HSE06 (relaxed in HSE06) run on N_O in amorphous In-Ga-Zn-O (In:Ga:Zn = 2:2:1), at an O site originally bonded to In at 2.12 Å, Zn at 2.13 Å, In at 2.19 Å, In at 2.25 Å, Fermi level at the conduction band minimum, against ½N2 and ½O2 (remark: a learned potential made the glass; not checked against measurements, and a related check on crystals missed; one site in one model) finished: E_f (q = +1) = 5.24 eV, E_f (q = 0) = 4.70 eV, E_f (q = -1) = 3.54 eV
DD-RSH-CAM run on tetragonal BaTiO3 (P4mm), Sb on Ti's site (remark: the perfect host is probably unstable at 0 K; this method missed its lab check) finished: maximum stable charge state, q_max = 1 e, lowest stable net charge = -1 e
r²SCAN+rVV10 run on ZrO2 + 12.5 at.% Lu + 12.5 at.% Nb (cation basis), orthorhombic Pbca, antipolar, fully relaxed Zr24Lu4Nb4O64 supercell, one special quasi-random structure (remark: not checked against measurements) finished: pseudocubic short-axis length = 5.028 Å, intermediate pseudocubic lattice constant = 5.086 Å, long-axis lattice parameter of the pseudocubic cell = 5.253 Å
harmonic transition-state theory on optB88-vdW//rev-vdW-DF2 run on CH3C(C)CH* → CH3CC* + CH* on Ru(10-11) (remark: the same calculation in rev-vdW-DF2 missed its lab check on barriers) finished: log₁₀ of the forward rate constant kf (s⁻¹) at 200 °C = 6.5, log₁₀ of the forward rate constant kf (s⁻¹) at 300 °C = 7.6, log₁₀ of the forward rate constant kf (s⁻¹) at 400 °C = 8.4, log10 kb (s⁻¹ per site, unit coverages) at 300 °C = 1.1
LAK on r²SCAN geometries run on low-density amorphous structure of InGaZnO4 at 5.24 grams per cubic centimetre, O atom (bonded to 2 Ga and 1 Zn; 2.95 Å from the defect) at an O vacancy holding one H (charge +1; as H on metal; the missing O was bonded to 2 Ga and 1 Zn; nearest metals Ga at 1.8 Å, Zn at 2.0 Å, Ga at 2.7 Å, Zn at 3.1 Å and Zn at 3.6 Å) (remark: such values missed their lab check; a learned potential made the glass) finished: NQCC C_Q for ¹⁷O = -4.80 MHz
r²SCAN-D4//ωB97X-D3(BJ) run on gaseous RhCp⁻, quartet, anion of: (cyclopentadienyl)rhodium (remark: the doublet is spin-contaminated, so the true gap may differ much) finished: doublet–quartet electronic energy gap (ED − EQ) = 0.43 eV
r²SCAN+rVV10 run on OH-terminated amorphous SiO2 (4.1 OH nm⁻²), reaction O-H* + MoF6 → O-MoF5* + HF at a full inhibitor layer of acetic acid (bound by AcOH + OH* → C2H3O2* + H2O; 3.4 per nm²), cell footprint 1.45 nm² (remark: one patch of a glass that a learned potential made; the slab has a lower form) finished: H–F distance of the forming or breaking bond in the activated complex = 1.07 Å, Mo–O distance of the forming or breaking bond in the activated complex = 2.10 Å, O–H distance of the forming or breaking bond in the activated complex = 1.32 Å, Mo–F distance of the forming or breaking bond in the activated complex = 2.18 Å
one-shot HSE06 on r²SCAN+rVV10 orbitals and geometries run on free-standing fluorite (Fm-3m) CeO2(111) slab with 8 cation layers, clean slab (remark: not checked against measurements; one-shot gaps come out too wide in this compound; the k-mesh can miss a band edge) finished: average electron affinity (EA) of the top and bottom surfaces = 2.78 eV, calculated energy gap (counting any surface states) = 4.40 eV